| compound | space group | system | theory | remark | result |
|---|---|---|---|---|---|
| acid hydrolysis of the Al–N bond in the AlN cluster model Al(OH)2(H2O)-NH2 by aqueous H3O⁺ | - | 3 more waters included explicitly, 1 mol dm⁻³ etchant, proceeds by hydrolysis | DLPNO-CCSD(T)/CBS//B3LYP-D4 plus ωB97M-V/SMD solvation | this method missed its lab check; includes the metal's uptake of water; the metal may hold too few waters | Gibbs free energy of the reactant complex relative to the separated reactants at 25 °C -4.9 kJ mol⁻¹; free energy of the activated complex relative to the isolated reactants, Al-N rupture and H transfer, 25 °C 35.6 kJ mol⁻¹; Gibbs free energy change from the separated reactants to the product complex at 25 °C -24.1 kJ mol⁻¹ |
| pristine NiAl(110) | - | ordered monolayer of the thiol C6H5F9S (R-SH → RS* + ½ H2, R = 1H,1H,2H,2H-perfluorohexyl), packing density 3.46 molecules/nm², 2 per supercell | rev-vdW-DF2 | this kind of calculation missed its lab check; such tilts were far too large | average tail tilt angle from the surface normal 40.5 ° |
| corundum (Al2O3) | - | complex of an Y substitutional on Al and a C substitutional on Al, charge -1, atom: O with 1 C at 1.47 Å, 2 Al at 1.91 to 2.10 Å and 1 Y at 2.24 Å, 1.5 Å from the defect | r²SCAN ΔSCF | such values missed their lab check | O 1s core-level shift relative to the perfect crystal 0.55 eV; O 1s BE shift due to initial-state effects, relative to the perfect lattice 0.87 eV; core-hole screening component of the oxygen 1s XPS chemical shift vs. the defect-free crystal -0.32 eV |
| tetragonal (P42/nmc) Hf0.25Zr0.75O2 doped with 3.12 at.% Ti (cation basis) | - | fully relaxed Zr24Hf7TiO64 supercell, one special quasi-random structure | DFT-LDA | the same calculation in r2SCAN+rVV10 missed its lab check | one third of the trace of the static dielectric tensor at fixed strain 42.6; minimum principal value of the static relative permittivity tensor at fixed strain 20.5; middle eigenvalue of the static dielectric tensor at fixed strain 53.5; ε_max^S (static, largest principal value) 53.8 |
| nitrogen at the coincidence-lattice interface of rhodium (111) with the (0001) face of β-phase Si3N4 | - | solute coverage 1 atom per 1.56 nm², 25:3 coincidence cell, 30° rotation, Si3N4 strained 2% and 2% | r2SCAN meta-GGA | not checked against measurements; an idealized interface, with no sites tried inside the Si3N4; the host has moments that may be an artifact; the fracture surfaces are metastable; includes a transfer of charge that parted faces wouldn't have | surface segregation energy of an interstitial solute from bulk Rh onto the Si3N4 fracture surface (< 0 when bound) -0.57 eV |
| amorphous gallium zinc oxide with an atomic Ga:Zn ratio of 1:1 | - | H atom (neighbours Ga at 1.56 Å (which has 2 O), Ga at 1.96 Å (4 O); nearest O at 2.30 and 2.50 Å) at an O vacancy with one H 2.5 Å away (charge 0; as H on metal; the missing O was bonded to 1 Ga and 2 Zn; the metals nearest to the vacant site are Ga at 1.6 Å, Zn at 1.7 Å, Zn at 2.3 Å, Ga at 3.2 Å and Ga at 3.4 Å) | LAK on r²SCAN geometries | not checked against measurements; a learned potential made the glass; this form is never the stable one in HSE06 | isotropic hyperfine constant A_iso of ¹H 143 MHz; ¹H hyperfine interaction along the principal axis of weakest coupling 141 MHz; principal value of A(¹H) with the second-largest magnitude 142 MHz; principal value of A(¹H) with the largest magnitude 146 MHz |
| amorphous In-Ga oxide (In:Ga = 1:5) | - | H atom (neighbours Ga at 1.72 Å (which has 4 O), In at 1.84 Å (4 O); nearest O at 2.38 and 2.42 Å) at an O vacancy with one H 3.9 Å away (charge 0; as H on metal; the missing O was bonded to 1 In and 2 Ga; the metals nearest to the vacant site are Ga at 1.8 Å, In at 1.8 Å, Ga at 2.3 Å, In at 3.3 Å and Ga at 3.5 Å) | LAK on r²SCAN geometries | not checked against measurements; a learned potential made the glass; this form is never the stable one in HSE06 | isotropic hyperfine constant A_iso of ¹H 2.6 MHz; ¹H hyperfine interaction along the principal axis of weakest coupling 1.7 MHz; principal value of A(¹H) with the second-largest magnitude 2.0 MHz; principal value of A(¹H) with the largest magnitude 4.1 MHz |
| W2C | P-31m, #162 | Fe substitutional on C, lowest-energy inequivalent site | r2SCAN meta-GGA | - | net Bader charge of iron -0.53 e; Fe magnetic moment 0 Bohr magnetons; Ω_rel 8.4 Å^3; closest Fe-W contact 2.20 Å |
| bare Mo(110) slab | - | C atom (bonded to 3 H and N; C-N 1.47 Å; one of 7 alike) of intact adsorbed Mo(NMe2)4, surface concentration Γ = 0.89 nm⁻² | r²SCAN on r²SCAN+rVV10 geometries | partly dissociated, with a bond stretched by over 18% | net Bader charge of the carbon atom in the ground state 0.33 e; C Bader charge (core-hole state, incl. hole charge) -0.78 e; increase in the adsorbate's Bader electron population with the core hole (an overestimate of the charge transfer) 0.63; initial-state ΔBE(C 1s) range across like atoms (max − min) 0.33 eV |
| InP | F-43m, #216 | P-site Bi at the 30° In-core Shockley partial, Burgers vector 1/6⟨112⟩, line along ⟨110⟩, glide plane (111), core structure: glide set, with its core atoms paired along the line, one defect per 16.7 Å of line | r2SCAN meta-GGA | this method missed its lab check in Si | segregation energy to the dislocation for charge state 0, sign chosen so that positive means attraction 0.43 eV |
| bare Ti(0001) | - | C atom (in C6H5CoO; bonded to H, 2 C and Co; one of 4 alike) of the adsorbed product of the step CoCp(CO)2 → Co(C5H5)(CO)* + CO*, coverage 0.84 per nm² | r²SCAN ΔSCF on r²SCAN+rVV10 geometries | its lab check passed, but had no case like this; the product may have lower forms | C 1s core-level binding energy (CLBE, Fermi-level reference, aligned to one measured peak) 284.53 eV |
| amorphous gallium zinc oxide with an atomic Ga:Zn ratio of 1:2 | - | Ga atom (bonded to 4 O; 3.97 Å from the defect) at an O vacancy holding one H (charge -1; as H on metal; the missing O was bonded to 3 Ga; nearest metals Ga at 1.5 Å, Ga at 1.9 Å, Ga at 2.0 Å, Zn at 2.5 Å and Zn at 3.4 Å) | HSE06 on r²SCAN geometries | such values missed their lab check; a learned potential made the glass; it may ionize in a larger cell; metals trap two of the electrons, and in HSE06 such forms are almost never as stable as charge +1 | nuclear quadrupole coupling constant C_Q of ⁷¹Ga 24.8 MHz |
| β-Si3N4 | - | complex of a Mg substitutional on Si and a Hf substitutional on Si, charge 0, atom: Hf with 5 N at 1.87 to 2.86 Å, part of the defect | PBEsol ΔSCF on r²SCAN geometries | such values missed their lab check, which had only other elements; the frozen core may make Hf's shifts 10 to 20% too large | Hf 4f XPS chemical shift vs. Hf on the Si site (q = 0) -0.20 eV |
| bare ruthenium (0001) substrate | - | band of the C-C stretch of CH3 bonded to C (mixed with the rock of CH3 bonded to C; the highest in wavenumber of 4 such; 2 modes per cell) at the reacting site after the step SiH3(NiPr2) → SiH3* + NiPr2*, slab model with a cell area of 1.0 nm² | r²SCAN+rVV10 | such values missed their lab check in r2SCAN+rVV10; the product may have lower forms | min. harmonic freq. in the band 1096 cm^-1; harmonic frequency ω of the band's highest-frequency mode 1109 cm^-1 |
| clean Cu2O(111) surface | - | surface Cu atom (bonded to O, and to I of the adsorbate; 0.6 Å below the adsorbate-free surface's top heavy atom; one of 2 alike) beside reacted SiH2I2 (split into H2ISi (on Cu and O) and I (on Cu)), surface concentration Γ = 0.81 nm⁻² | PBEsol ΔSCF on r²SCAN+rVV10 geometries | its lab check passed, but had no case like this; another termination may be more stable; the surface is metastable, as it has a lower form; includes a rearrangement of the slab; its calibration, in a metal, may not carry over; other products may be lower; less sure for a transition metal in a compound | binding energy Eb of the copper 2p3/2 level with respect to the vacuum level of the surface without adsorbates (calibrated to one measured line) 937.80 eV |
| an extra He atom in amorphous Ti37Al27C36 | - | mean over cells, at the most stable site | r2SCAN meta-GGA | a most stable site has a host atom moved to another place, and a lower one may have been missed; a learned potential made the glass | He–host nearest-neighbor distance 1.95 Å; helium coordination number 1.3 |
| elementary step CH3C(O)2CHC(CH3)O* + O* → CH3C(O)2CHC(CH2)O* + OH* on Rh(100) | - | - | harmonic transition-state theory on r²SCAN+rVV10//rev-vdW-DF2 | the same calculation in rev-vdW-DF2 missed its lab check on barriers; a lower path, on which other bonds change too, may exist | log₁₀(k1/s⁻¹), forward step, per site with θ = 1 for each adsorbed reactant, T = 200 °C 4.1; log₁₀(k1/s⁻¹), forward step, per site with θ = 1 for each adsorbed reactant, T = 300 °C 5.4; log₁₀(k1/s⁻¹), forward step, per site with θ = 1 for each adsorbed reactant, T = 400 °C 6.4; base-10 logarithm of the per-site reverse rate constant in s⁻¹ at 300 °C and unit coverages 1.2 |
| m-ZrO2 | - | Bi substitutional on Zr, spin magnetic moments of 1 and 0 μB in charge states 0 and -1, respectively | DD-r²SCAN | one charge is never the lowest (negative U); such values missed their lab check | reorganisation energy λ for q = 0, starting at the q = -1 equilibrium geometry 0.89 eV; electron–phonon coupling strength (Huang–Rhys factor) in charge state 0, from the geometry of charge state -1 15; effective vibrational energy ħΩ of the charge 0 state along the 0/-1 configuration coordinate 54 meV; reorganisation energy λ for q = -1, starting at the q = 0 equilibrium geometry 0.98 eV; electron–phonon coupling strength (Huang–Rhys factor) in charge state -1, from the geometry of charge state 0 16; effective vibrational energy ħΩ of the charge -1 state along the 0/-1 configuration coordinate 54 meV |
| an O vacancy near the interface of amorphous La2O3 on amorphous SiO2 | - | 1.6 Å into the amorphous SiO2 from interface 1 | HSE06 hybrid DFT | one site in one model; the defect moves or rebonds away from this site; this method missed its lab check | (+2/0) charge transition level above the VBM of amorphous La2O3 2.52 eV |
| the aqueous oxidation of the Ge-Ge bond of GeH(GeH3)(SiH3)-GeH3 (a cluster model of SiGe) by H2O2 | - | 3 further explicit waters, etchant at 1 mol/L, one-step oxidation | PBE0-D3(BJ)/SMD//B3LYP-D4 | this method missed its lab check; the change with temperature is unreliable; another saddle is lower in this method; ωB97M-V's barriers for Ge and SiGe are far above those from measured etch rates | log10 k (Eyring, per bond, k in s⁻¹, 80 °C, 1 M etchant) -13.1 |
| V_O near the interface of amorphous HfO2 deposited on monolayer MoS2 | - | 2.1 Å into the amorphous HfO2 from interface 1, total charge +2, reaction: H in the O vacancy + H on a nearby anion → the vacancy + H2 | HISS + transition-state theory with a kT/h prefactor | one path at one site in one model; not checked against measurements | log10(kf/s⁻¹) with zero-point energy correction at 125 °C 5.0; log10(kf/s⁻¹) with zero-point energy correction at 400 °C 8.5; zero-point-corrected log10 of the reverse reaction rate in s⁻¹ at 125 °C 9.8; zero-point-corrected log10 of the reverse reaction rate in s⁻¹ at 400 °C 11.3 |
| AlN(10-10) carrying 8.6 × 10¹⁴ HCl cm⁻² on a termination of one OH per top Al and one H per top N | - | in-plane supercell area: 0.93 nm2 | r²SCAN+rVV10 | a rebuilt layer, which a real surface needn't reach; the starting surface has a lower form | mean net Bader charge before modification, lifted surface N atoms bonded to 3 added H atoms -2.09 e; mean Bader charge after the modification, lifted surface N bonded to 3 H of the added atoms -1.12 e |
| clean (0001) surface of hexagonal La2O3 | - | N atom (bonded to 2 C, and to La of the surface) of intact adsorbed pyridine, surface concentration Γ = 0.83 nm⁻² | PBEsol ΔSCF on r²SCAN+rVV10 geometries | not checked against measurements; a little less sure, as it converged slowly | ΔBE(N 1s) relative to N bonded to 2 C in gaseous pyridine -0.39 eV |
| O vacancy near the a-Al2O3/c-In2O3(001) (bixbyite) interface | - | in the amorphous Al2O3, 0.0 Å away from interface 2 | r2SCAN meta-GGA | one site in one model; shallow levels aren't counted; includes a wider rearrangement of the stack; a lower structure may be missing | stable charge state across the band gap of bixbyite In2O3 2 e |
| amorphous In-Ga-Zn-O (In:Ga:Zn = 10:1:1) | - | O atom (neighbours In at 2.11 Å (which has 5 O), In at 2.15 Å (6 O), In at 2.23 Å (4 O), In at 2.38 Å (6 O); 1.89 Å from the defect) at an O vacancy (charge 0; the missing O was bonded to 3 In; nearest metals In at 2.1 Å, In at 2.2 Å, In at 2.8 Å, In at 3.6 Å and In at 3.6 Å), broadening = 1 eV, energy calibrated to expt. ZnO peak | r²SCAN with half a core hole | not checked against measurements; a learned potential made the glass; it may ionize in a larger cell; includes a lasting rearrangement of the glass | O K-edge absorption cross section at the 1st of 2 peaks 1.17 Mb; σ_abs at O K-edge peak 2 of 2 0.86 Mb |
| a-SiO2/a-InGaZnO4 stack | - | O atom (bonded to 1 H at 0.96 Å, 2 Zn at 2.07 to 2.16 Å and 1 In at 2.32 Å; bonded to the added H; 2.7 Å into the amorphous InGaZnO4 from the interface) at an O vacancy with added H (charge +3; 3.0 Å into the amorphous InGaZnO4 from the interface) in a stack | HSE06 ΔSCF | atoms' shifts narrowly missed their lab check; one small model of the interface; includes a wider rearrangement of the stack; an unsure alignment; atoms move off their sites; the passivant doesn't stay bonded at the defect | defect-induced shift in the O 1s binding energy of the same atom 1.99 eV |
| pristine (110) surface of rutile SnO2 | - | ordered monolayer of the phosphonic acid C8H19O3P (R-PO(OH)2 → RPO3H* + H*, R = octyl, H* on a surface anion) | BEEF-vdW on rev-vdW-DF2 geometries | this kind of calculation missed its lab check; sensitive to the slab's thickness; at one density or more, not every molecule is bonded to the surface; at one density or more, a proton has passed between the heads, so the equation gives their average form; at one density or more, protons moved, so the layer isn't quite the equation's product | surface coverage that minimizes the energy per molecule (out of 2.33, 3.11 and 4.66) 2.33 molecules/nm² |
| the reaction OH* → H* + O* on Al/Cu-terminated θ-CuAl2(101) | - | - | RPBE//rev-vdW-DF2 | - | reaction barrier measured from the adsorbed reactant 1.19 eV |
| gaseous Pd(CO)3 | - | name: tricarbonylpalladium | G0W0@ωB97X-D3(BJ)//ωB97X-D3(BJ) | not checked against measurements | IE of occupied level 7, numbered from the top with degenerate levels merged 35.4 eV |
| ZrSiO4 | I41/amd, #141 | silicon–oxygen divacancy, charge -1, spin 1/2, about C1 symmetry, nucleus: O with 2 Zr at 1.92 to 2.00 Å, 2.6 Å from the atom with the most spin | HSE06 hybrid DFT | this charge is never the stable one | Fermi contact hyperfine coupling a_iso of ¹⁷O -9.25 MHz; anisotropic ¹⁷O hyperfine coupling constant b (A∥ = a + 2b) -3.69 MHz; ¹⁷O quadrupolar coupling constant CQ 1.71 MHz; nuclear quadrupole coupling asymmetry η 0.15; Voronoi spin population of the atom 0.018 electrons; local s-channel spin population (PAW-sphere projection) 0.001 electrons |
| O vacancy with added SH near the a-Al2O3/a-InGaZnO4 interface | - | in the amorphous InGaZnO4, 0.2 Å away from interface 1 | HISS | one site in one model; shallow levels aren't counted; the passivant doesn't stay bonded at the defect; a more oxidized form may be more stable | stable charge state at the VBM of amorphous InGaZnO4 5 e |
| amorphous indium gallium oxide with an atomic In:Ga ratio of 2:1 | - | In atom (bonded to 6 O; 2.67 Å from the defect) at an O vacancy holding one H (charge +1; as H on metal; the missing O was bonded to 2 In and 1 Ga; nearest metals Ga at 1.9 Å, In at 2.1 Å, In at 2.7 Å, In at 3.3 Å and In at 3.5 Å) | LAK on r²SCAN geometries | such values missed their lab check, which had only other elements; a learned potential made the glass | ¹¹⁵In NQCC (C_Q) -304 MHz |